Calculations on interstitial Cl in β-Ga2O3 [C2/m] (in the lowest form on its migration path) with r2SCAN (remark: a rival form or path lies close; not checked against measurements) yield a lowest eigenvalue of the elastic dipole tensor in charge state -1, with the Fermi level at the VBM (positive for lattice expansion) of 15.5 eV, a second-largest principal value of the elastic dipole tensor P$_{ij}$ at q = -1 with the Fermi level at the valence band edge (positive sign for expansion) of 19.9 eV and a maximum principal elastic dipole, charge -1, E$_{F}$ − E$_{VBM}$ = 0 (positive for expansion) of 25.1 eV.